{"compound": "Mg₂Sb₂Se₅S", "system": "freestanding sheet", "method": "r²SCAN", "remark": "doubtful", "CBM depth below vacuum [eV]": 4.98}
{"compound": "SnGeO₄ (0 1 0) surface", "space_group": "Cmmm", "system": "slab thickness = 6.6 Å", "method": "PBE", "CBM depth below vacuum [eV]": 6.61}
{"compound": "ZrO₂ (1 0 0) surface", "space_group": "Pca2₁", "system": "slab thickness = 10.4 Å", "measured": "ZrO2 (phase not stated): electron affinity 2.4 eV", "method": "LDA", "CBM depth below vacuum [eV]": 4.21}
{"compound": "zinc-blende HgTe (1 1 0) surface", "system": "slab thickness = 11.8 Å", "measured": "HgTe (F-43m): electron affinity 5.5 eV", "method": "SCAN", "CBM depth below vacuum [eV]": 4.70}